Computed values

| crystal | space group | system | theory | result |
|---|---|---|---|---|
| monoclinic BaMg$_{3}$TiN$_{4}$ | Cm | - | AFQMC on the volume (with the RPA's size correction) | AFQMC bulk modulus 111.3 GPa; AFQMC atomic volume 13.99 A^3/atom; auxiliary-field quantum Monte Carlo correction to the volume 0.4 % |
| monoclinic Ca$_{3}$CoMnO$_{6}$ | C2/c | - | r²SCAN+U | maximum local moment m$_{max}$ 2.58 Bohr magnetons; J$_{s}$ 0.00 T; FM stabilisation energy against the most favourable competing order -7 meV per magnetic atom |
| Sr2YSbO6 | P21/c | - | r²SCAN | volume 14.1 A^3/atom |
| KGa3 | I-4m2 | - | the RPA on formation and cohesion (on r²SCAN's orbitals) | RPA-calculated E$_{form}$ -0.19 eV per atom |
| SrAuO2 | C2/m | - | r²SCAN | B$_{0}$ 92 GPa |
| orthorhombic calcium chloride(110) | Pnnm | - | r²SCAN | VBM depth below vacuum 7.82 eV |
| monoclinic MnGaF$_{5}$(010) | C2/c | - | r²SCAN+U | specific surface energy 0.56 J m⁻² |
| Mn2Fe21B6 | Fm-3m | (110) surface | r²SCAN | specific surface energy 2.54 J m⁻² |